crystal  system  theory  remark  result
MoOCl4 on the (110) surface of molybdenum precovered with 5.3 CO species per nm²  1.12 nm² cell  RPBE//rev-vdW-DF2  the same calculation in rev-vdW-DF2 missed its lab check on clean surfaces; a pose with a barely broken bond is lower; an adsorbed state may be short-lived; it may split as it lands  adsorption energy, with more negative values meaning stronger binding -3.01 eV; ΔE_ads relative to the clean surface (positive = weaker adsorption) 0.88 eV
SiMe3(NMe2) adsorbed on GaN(0001), with three Cl for every four top Ga atoms  coverage 0.95 per nm², intact  rev-vdW-DF2//r²SCAN+rVV10  not checked against measurements; the gap nearly closes, so it's sensitive to the cell and method; the slab has an unscreened polarization field  E_ad (negative values indicate attraction to the surface) -0.46 eV
H2 on Al/Ni-terminated NiAl(110) with 14.9 preadsorbed H atoms/nm²  0.94 nm² cell  r²SCAN+rVV10//rev-vdW-DF2  the same calculation in rev-vdW-DF2 missed its lab check on clean surfaces  adsorption energy, with more negative values meaning stronger binding -0.10 eV; ΔE_ads relative to the clean surface (positive = weaker adsorption) -0.06 eV
CO2 on the Al-terminated (110) surface of D0₂₃ ZrAl3  -  r²SCAN+rVV10//rev-vdW-DF2  the same calculation in rev-vdW-DF2 missed its lab check  adsorption energy, with more negative values meaning stronger binding -1.05 eV; formation energy relative to H2O(g), CH4(g) and H2(g) 1.27 eV
O-precovered Ru(0001) (9.8 O per nm²) with adsorbed CH3CH(CH3)OH  1.02 nm² cell  optB88-vdW//rev-vdW-DF2  the same calculation in rev-vdW-DF2 missed its lab check on clean surfaces  adsorption energy, with more negative values meaning stronger binding -1.33 eV; ΔE_ads relative to the clean surface (positive = weaker adsorption) -0.37 eV
pyridine adsorbed on bare tetragonal SrTiO3(001), TiO2-ended  coverage 0.83 per nm², intact  ωB97M-V//r²SCAN+rVV10  the real surface's reconstruction is left out  E_ad (negative values indicate attraction to the surface) -1.45 eV
atomic chlorine on the aluminum/cobalt-terminated (110) face of CoAl precovered with cobalt at 17.6 atoms/nm²  0.91 nm² cell  r²SCAN+rVV10//rev-vdW-DF2  the same calculation in rev-vdW-DF2 missed its lab check on clean surfaces; the energy of spin polarization is rev-vdW-DF2's; the slab's lower magnetic state isn't used  adsorption energy, with more negative values meaning stronger binding -4.45 eV
AsH3 adsorbed on bare bixbyite In2O3(111)  coverage 0.56 per nm², intact  rev-vdW-DF2//r²SCAN+rVV10  not checked against measurements; at best metastable, as a reacted form is lower in r2SCAN+rVV10  E_ad (negative values indicate attraction to the surface) -0.48 eV
AlH3(N(CH3)3) adsorbed on Al/Rh-terminated RhAl(110) precovered with 11.9 F per nm²  1.01 nm² cell  r²SCAN+rVV10//rev-vdW-DF2  the same calculation in rev-vdW-DF2 missed its lab check on clean surfaces; the surface itself rearranges; the layer rearranges into a lower form than its reference; an adsorbed state may be short-lived; it may split as it lands; the layer has a lower arrangement that the search missed; may include a further rebuilding of the surface  adsorption energy, with more negative values meaning stronger binding -4.89 eV
SiH3Cl adsorbed on Si-terminated TaSi2(10-12) precovered with 11.8 Si per nm²  1.53 nm² cell  RPBE//rev-vdW-DF2  the same calculation in rev-vdW-DF2 missed its lab check on clean surfaces  adsorption energy, with more negative values meaning stronger binding 0.26 eV
N2O(ads) on freestanding ML-WSe2  coverage 0.66 per nm², intact  rev-vdW-DF2//r²SCAN+rVV10  not checked against measurements  E_ad (negative values indicate attraction to the surface) -0.15 eV
Al(C2H5)3 adsorbed on Al-terminated RuAl(100) precovered with 1.9 chd per nm²  1.61 nm² cell, chd: 1,3-cyclohexadiene  optB88-vdW//rev-vdW-DF2  the same calculation in rev-vdW-DF2 missed its lab check on clean surfaces  adsorption energy, with more negative values meaning stronger binding -1.78 eV
Si2Cl6 adsorbate on the (110) face of chlorinated rutile TiO2, 2.6 terminal Cl/nm² and 2.6 bridging Cl/nm²  coverage 0.87 per nm², intact  HSE06-D3//r²SCAN+rVV10  not checked against measurements; depends on the slab's thickness  E_ad (negative values indicate attraction to the surface) -0.94 eV
WBr5 adsorbed on the I-precovered (5.6 nm⁻²), Si-terminated (112) surface of tetragonal WSi2  1.24 nm² cell  RPBE//rev-vdW-DF2  the same calculation in rev-vdW-DF2 missed its lab check on clean surfaces; the surface itself rearranges; the layer has a lower arrangement that the search missed; may include a further rebuilding of the surface  adsorption energy, with more negative values meaning stronger binding 0.32 eV
Si2H6 adsorbed on Ir(111) precovered with 7.8 Cl per nm²  1.03 nm² cell  r²SCAN+rVV10//rev-vdW-DF2  the same calculation in rev-vdW-DF2 missed its lab check on clean surfaces; the layer rearranges into a higher form than its reference, and a lower one may exist; a pose with a barely broken bond is lower; an adsorbed state may be short-lived; it may split as it lands; the search may have missed a lower arrangement of the layer  adsorption energy, with more negative values meaning stronger binding -0.82 eV
EtSH adsorbed on bare amorphous Al2O3  coverage 0.90 per nm², intact  RPBE-D3//r²SCAN+rVV10  not checked against measurements; one small patch, and a learned potential made the glass; at best metastable, as a reacted form is lower in r2SCAN+rVV10  E_ad (negative values indicate attraction to the surface) -1.14 eV